Computed values

Ca₂AgGa [P4/mmm] | HSEsol | D(E) averaged from about 0.2 eV below to about 0.2 eV above EF: 0.491 states/eV per atom
ordered In₀.₅Al₁.₅NP [P3m1] | rMS-RPBEl | D(E) averaged from about 0.2 eV below to about 0.2 eV above EF: 0.081 states/eV per atom
LaAgSi [I4₁md], (001) plane strained biaxially by -2.4% | hybrid DFT (HSE06) | D(E) averaged from about 0.2 eV below to about 0.2 eV above EF: 0.529 states/eV per atom | strain energy: 13.92 meV atom⁻¹ | mean in-plane stress (negative in compression): -4.062 GPa
alpha-Sn, [110] axis strained uniaxially by -2% | DFT (PBEsol) | D(E) averaged from about 0.2 eV below to about 0.2 eV above EF: 0.072 states/eV per atom | strain energy: 2.330 meV atom⁻¹ | longitudinal stress in uniaxial tension (+) or compression (−): -1.009 GPa
Pd2Cd5Ag [Cmmm] | DFT (LDA) | D(E) averaged from about 0.2 eV below to about 0.2 eV above EF: 0.292 states/eV per atom
TaAu3 [P-6m2] | hybrid DFT (HSE06) | D(E) averaged from about 0.2 eV below to about 0.2 eV above EF: 0.332 states/eV per atom | Fermi velocity averaged over the Fermi surface: 7.192 10⁵ m/s | relative energy vs. the P4/mmm polymorph: 47.81 meV atom⁻¹
Ta₂ZrSi₆ [C222] | DFT (r2SCAN) | D(E) averaged from about 0.2 eV below to about 0.2 eV above EF: 0.203 states/eV per atom
TaVCrRu [P4mm] | optB88-vdW | D(E) averaged from about 0.2 eV below to about 0.2 eV above EF: 0.466 states/eV per atom | Fermi velocity averaged over the Fermi surface: 3.425 10⁵ m/s
MgSc2In [Fm-3m] | r2SCAN-L | D(E) averaged from about 0.2 eV below to about 0.2 eV above EF: 0.817 states/eV per atom | Fermi velocity averaged over the Fermi surface: 2.545 10⁵ m/s
Y₂LuAlO [P4/mmm], pressurized to 10 GPa | MS0 | D(E) averaged from about 0.2 eV below to about 0.2 eV above EF: 0.521 states/eV per atom
ScCdNi4 [F-43m], +1% uniaxial strain along [001] | hybrid DFT (HSE06) | D(E) averaged from about 0.2 eV below to about 0.2 eV above EF: 0.446 states/eV per atom | strain energy: 0.519 meV atom⁻¹ | longitudinal stress in uniaxial tension (+) or compression (−): 1.270 GPa
Cu3P2 [P-4m2] | r2SCAN+SOC | D(E) averaged from about 0.2 eV below to about 0.2 eV above EF: 0.387 states/eV per atom
Al₄RhNi [I422] | HSE12s | D(E) averaged from about 0.2 eV below to about 0.2 eV above EF: 0.345 states/eV per atom
CoPt₂NiSi₂ [R3m], (0001) plane strained biaxially by -0.75% | hybrid DFT (HSE06) | D(E) averaged from about 0.2 eV below to about 0.2 eV above EF: 0.206 states/eV per atom | strain energy: 1.116 meV atom⁻¹ | mean in-plane stress (negative in compression): -1.902 GPa
ordered W₀.₅Mo₀.₅Ni [Pm] | HSEsol | D(E) averaged from about 0.2 eV below to about 0.2 eV above EF: 0.664 states/eV per atom
B19 CdAu [Pmma], using the ZrAu cell parameters | DFT (r2SCAN) | D(E) averaged from about 0.2 eV below to about 0.2 eV above EF: 0.292 states/eV per atom | Fermi velocity averaged over the Fermi surface: 12.47 10⁵ m/s | directionally averaged bare plasma frequency: 9.011 eV | bulk resistivity × MFP, directional mean: 8.826 10⁻¹⁶ Ω m²
ordered Ge₀.₅Si₂.₅C [Amm2], pressurized to 1.5 GPa | GFN1-xTB (tight binding) | D(E) averaged from about 0.2 eV below to about 0.2 eV above EF: 0.152 states/eV per atom
TaCoGe [P6₃mc] | DFT (PBEsol) (remark: doubtful: the average over energy may be far from the value at the Fermi level itself, and can even change the other way) | D(E) averaged from about 0.2 eV below to about 0.2 eV above EF: 0.277 states/eV per atom
Mg₃Ir₂RhSi₃ [P-62m] | SG4 | D(E) averaged from about 0.2 eV below to about 0.2 eV above EF: 0.436 states/eV per atom
W₂IrCo [I4/mmm] | hybrid DFT (HSE06) | D(E) averaged from about 0.2 eV below to about 0.2 eV above EF: 0.353 states/eV per atom | Fermi velocity averaged over the Fermi surface: 8.647 10⁵ m/s
InN [P-6m2] | r2SCAN+rVV10 | D(E) averaged from about 0.2 eV below to about 0.2 eV above EF: 0.097 states/eV per atom
Rb2CrF4 [I4/mmm] | OFR2 | D(E) averaged from about 0.2 eV below to about 0.2 eV above EF: 0.129 states/eV per atom | spin polarization near the Fermi level: 99.98 % | largest local spin magnetic moment μ_spin: 3.741 μ_B
Hf₂TiSSe₅ [Cm] | DFT (LDA) | D(E) averaged from about 0.2 eV below to about 0.2 eV above EF: 0.142 states/eV per atom
Be3Sb2 [P-3m1] | rSCAN | D(E) averaged from about 0.2 eV below to about 0.2 eV above EF: 0.186 states/eV per atom
Ca3Al4Zn2 [P-62m] | SCAN+rVV10 (remark: doubtful) | D(E) averaged from about 0.2 eV below to about 0.2 eV above EF: 0.414 states/eV per atom
PdNi2AgSn2 [Cmmm], +2.4% biaxial strain in the (100) plane, other dimensions held | DFT (PBEsol) | D(E) averaged from about 0.2 eV below to about 0.2 eV above EF: 0.536 states/eV per atom | strain energy: 16.05 meV atom⁻¹ | mean in-plane stress (negative in compression): 5.729 GPa
Ir₃NiSi₂ [P-4m2] | r2SCAN+rVV10 | D(E) averaged from about 0.2 eV below to about 0.2 eV above EF: 0.541 states/eV per atom
Ga₂InSbTe₆ [Cm] | DFT (LDA) | D(E) averaged from about 0.2 eV below to about 0.2 eV above EF: 0.127 states/eV per atom
Ir₇Rh₂ [P-31m] | hybrid DFT (HSE06) | D(E) averaged from about 0.2 eV below to about 0.2 eV above EF: 0.732 states/eV per atom | shear modulus (VRH average): 239.9 GPa | Hill Young's modulus EH: 593.4 GPa | C11: 722.2 GPa | C12: 218.0 GPa | C13: 188.3 GPa
La₂BiSb [P4/mmm] | DFT (r2SCAN) | D(E) averaged from about 0.2 eV below to about 0.2 eV above EF: 0.072 states/eV per atom
BaCa₂Ag [P4/mmm] | DFT (PBEsol) | D(E) averaged from about 0.2 eV below to about 0.2 eV above EF: 1.095 states/eV per atom | Fermi velocity averaged over the Fermi surface: 2.824 10⁵ m/s | shear modulus (VRH average): 11.03 GPa | Hill Young's modulus EH: 27.86 GPa | C11: 43.60 GPa | C12: 5.79 GPa
YV₂Ge₂ [I4/mmm] | hybrid DFT (HSE06) | D(E) averaged from about 0.2 eV below to about 0.2 eV above EF: 0.237 states/eV per atom | shear modulus (VRH average): 72.51 GPa | Hill Young's modulus EH: 184.5 GPa | C11: 182.2 GPa | C12: 131.1 GPa | C13: 79.16 GPa